Within transition-state theory on PBEsol with r²SCAN+rVV10's prefactor, an adsorbed W monomer on Cu(110) stretched biaxially by 3% (remark: not checked against measurements; the adatom is metastable, as it's lower once it enters or rearranges the surface; functionals disagree on its spin) is found to have a k_hop,2 per path, second-easiest direction (T = 25 °C) of 1.3e-21 s⁻¹, a k_hop,2 per path, second-easiest direction (T = 100 °C) of 5.9e-15 s⁻¹, a k_hop,2 per path, second-easiest direction (T = 250 °C) of 2.4e-07 s⁻¹ and a k_hop,2 per path, second-easiest direction (T = 400 °C) of 0.0040 s⁻¹.